Compound, Symmetry, Method, Result
yttrium(III) selenide, C2/m, r2SCAN+rVV10, volume per atom 28.5 Å³/atom
(0001)-oriented calcium titanate surface, R-3, DFT-r2SCAN, surface formation energy 1.02 J/m²
(11-21)-oriented OsIr2 surface, P3112, r2SCAN+rVV10, WF 5.52 eV
(01-18)-oriented Mg2HfZrN4 surface, R-3m, DFT-r2SCAN, ionization potential (IP) 4.17 eV
Zn5O4S, Cmc21, DFT-r2SCAN, modulus of rigidity 41 GPa; elastic modulus (E) 111 GPa
ZnSCl2, C2, PBE0, formation energy from the elements -0.99 eV per atom
wolframite-type indium vanadate, P2/c, r2SCAN+rVV10, total magnetic moment per atom 0.00 Bohr magnetons per atom
Li8Ba3Ca3Si4N12, C2/m, DFT-r2SCAN, high-frequency dielectric constant ε_∞ (r2SCAN) 5.29